Within PBEsol on r²SCAN+rVV10 geometries, a free-standing (001) film of 6 cation layers cut from monoclinic (P21/c) Hf0.5Zr0.5O2 (Hf and Zr in alternate planes, 2×1 cell, bare, doped with 1 Y for Hf and 1 interstitial H per 53 Å² cell, dopants in the outermost cation layer at the face with the lower vacuum level before doping) (remark: not checked against measurements) is found to have an E_sol relative to bixbyite Y2O3 and H2O (taken up) and monoclinic HfO2 (given off) of -1.625 eV per Y and a dopant-induced change in the vacuum energy difference across the slab (surface with higher E_vac before doping minus the opposite surface) of 0.75 eV. Within r²SCAN + T-matrix, a B_Mg center in MgO (magnesium oxide) [Fm-3m] (charge state +1, B relaxed off-center) (remark: not checked against measurements; the defect's scattering is probably a little low; a charged defect's resonance can depend on the cell's size) is found to have a first (lowest) phonon-scattering resonance frequency, from phase shifts, whether sharp or broad of 6.2 THz. Cleavage through a sheet of Sc on Ti sites in the (100) plane of TiN [Fm-3m] (2.79 Sc per nm² or 1 per 4 primitive cells of the plane, neutral cell, cut between atomic planes 2.12 Å apart, with Ti and N outermost on both sides) was studied in DFT (r2SCAN) (remark: not checked against measurements), where its change in relaxed work of separation per Sc atom (bulk-to-surface segregation energy, negative if embrittling) equals -0.37 eV, its relative change in relaxed work of separation with respect to the pure crystal equals -5.6 % and its relaxed cleavage energy (sum over both faces) equals 2.79 J m-2. An O atom (bonded to 1 Ga and 2 Zn; 3.38 Å from the defect) at an O vacancy holding one H (charge +1; as H on metal; the missing O was bonded to 3 Ga; nearest metals Ga at 1.7 Å, Ga at 2.1 Å, Ga at 3.0 Å, Ga at 3.0 Å and Zn at 3.1 Å) in amorphous Ga-Zn-O with Ga:Zn = 2:1 was studied in HSE06 on r²SCAN geometries (remark: such values missed their lab check; a learned potential made the glass), where its oxygen-17 quadrupolar coupling C_Q equals 5.64 MHz. A Ga atom (neighbours O at 1.86, 1.86, 1.86 and 1.87 Å; nearest metal Ga at 2.86 Å; 2.34 Å from the defect) at an O vacancy (charge +2; the missing O was bonded to 1 In and 3 Ga; nearest metals Ga at 2.1 Å, Ga at 2.2 Å, Ga at 2.3 Å, In at 2.5 Å and Ga at 3.1 Å) in non-crystalline In–Ga–Zn oxide with [In]:[Ga]:[Zn] = 1:4:1 was studied in HSE06 ΔSCF on r²SCAN geometries (remark: not checked against measurements; a learned potential made the glass; includes a lasting rearrangement of the glass; without the cell's charged background, about 0.2 eV higher per unit of positive charge), where its Ga 2p binding energy relative to the average for gallium in the defect-free film equals 0.47 eV. Within DFT (r2SCAN), manganese substituted on an W site at the coincidence interface of tetragonal WSi2(110) with Si-terminated 3C-polytype SiC(111) (substituting for W 1.3 Å from the interface plane, one solute atom per 0.71 nm², matched at 4:9 surface cells, rotated by 0.2°, SiC strained by -1.7% and -2.5%) (remark: not checked against measurements; an idealized interface, with no sites tried inside the SiC) is found to have a segregation energy E_seg (zero: solute substituting in bulk WSi2, negative: bound) of -0.74 eV. the aqueous cleavage of the Si-C bond of SiF3-CH=CH2 (a cluster model of a low-k film, as made or after a plasma) by acid hydrolysis with H3O⁺ (3 further explicit waters, etchant at 1 mol/L, associative path) was studied in ωB97M-V/C-PCM//B3LYP-D4 (remark: this method missed its lab check; the change with temperature is unreliable; probably too high, as the hydronium must stay beside the bond), where its log₁₀(k_TST/s⁻¹) per bond (80 °C, [etchant] = 1 M) equals -12.8 and its log₁₀(k_TST/s⁻¹) per bond (160 °C, [etchant] = 1 M) equals -10.0. The recoil ejection of HfBr from the surface of rearranged form of bare monoclinic HfO2(001), then modified (O replaced by 2 Br: 2.8 per nm²) (kick along the outward normal to the group HfBr as a whole, which has 3 Hf-O and 1 Hf-Br bonds to the surface and whose Hf lies 2.47 Å below the highest atom, 1.06 nm² cell at 0 K) was studied in r²SCAN+rVV10 on r²SCAN geometries (remark: not checked against measurements), where its unrelaxed removal energy of neutral HfBr (all atoms fixed) equals 18.14 eV.